Calculated properties

Formula & Space group & System & Functional & Remark & Result \\
\hline
SrAu3 & R-3m & - & WC & - & mean density of states in a window of roughly ±0.2 eV centred on EF 0.326 states/eV per atom; average Fermi velocity 8.031 10⁵ m/s \\
MnCo & Pmma & (100) surface plane, film thickness 11.6 Å & DFT (PBEsol) & - & mean density of states in a window of roughly ±0.2 eV centred on EF 1.287 states/eV per atom \\
V11Cr & Cmmm & (010) surface plane, film thickness 18.8 Å & r2SCAN meta-GGA & - & mean density of states in a window of roughly ±0.2 eV centred on EF 1.534 states/eV per atom \\
Sn2MnTe4 & C2/m & (100) surface plane, film thickness 6.8 Å & r2SCAN meta-GGA & - & mean density of states in a window of roughly ±0.2 eV centred on EF 0.390 states/eV per atom; spin polarization P close to the Fermi level 31.79 %; maximum local spin moment 3.946 μB \\
LaCoPdSb2 & P4/nmm & - & HSE12s & - & mean density of states in a window of roughly ±0.2 eV centred on EF 0.307 states/eV per atom \\
AuSn3Sb & P21/c & (001) surface, 5.9 Å film & DFT (PBEsol) & doubtful & mean density of states in a window of roughly ±0.2 eV centred on EF 0.491 states/eV per atom \\
MgHfAs2 & R-3m & (11-20) surface, 5.7 Å film & MS1 & - & mean density of states in a window of roughly ±0.2 eV centred on EF 0.457 states/eV per atom \\
Ca2CuGe2 & C2/m & (010) surface plane, film thickness 8.6 Å & SOGGA & - & mean density of states in a window of roughly ±0.2 eV centred on EF 0.457 states/eV per atom \\
YScZnIn & F-43m & (110) surface plane, film thickness 7.5 Å & r²SCAN+rVV10 & - & mean density of states in a window of roughly ±0.2 eV centred on EF 0.940 states/eV per atom \\
rutile vanadium dioxide & - & - & DFT (PBEsol) & - & mean density of states in a window of roughly ±0.2 eV centred on EF 0.502 states/eV per atom; spin polarization P close to the Fermi level 82.11 %; maximum local spin moment 0.860 μB \\
Au6CuAl2 & Fmmm & (010) surface plane, film thickness 11.2 Å & WC & - & mean density of states in a window of roughly ±0.2 eV centred on EF 0.297 states/eV per atom \\
Zr3ZnO & Cmcm & (110) surface plane, film thickness 12.9 Å & BEEF-vdW & - & mean density of states in a window of roughly ±0.2 eV centred on EF 0.833 states/eV per atom \\